r²SCAN gives Cu5O4(PO4)2 (#2) a hole mass 43° off the a-axis of 1.2 m_e, a hole effective mass at 38 degrees from the direction perpendicular to the ab plane of 27 m_e and an effective hole mass along a direction 15 degrees from the crystallographic b axis of 46 m_e.
r²SCAN gives ordered CaSn0.5Ge0.5N2 (#31) a hole effective mass along [100] of 1.7 m_e, a hole effective mass along b of 6.4 m_e and an effective hole mass along the crystallographic c axis of 8.9 m_e.
r²SCAN gives Ca2SnO4 (#55) a hole effective mass along b of 2.2 m_e, a hole effective mass along [100] of 3.4 m_e and an effective hole mass along the crystallographic c axis of 4.2 m_e.
r2SCAN+rVV10 predicts that Sr2Zn2Sb3 (#12) has a hole effective mass along b of 0.14 m_e, a hole effective mass at 19 degrees from the direction perpendicular to the ab plane of 0.50 m_e and a hole mass 19° off the a-axis of 2.9 m_e.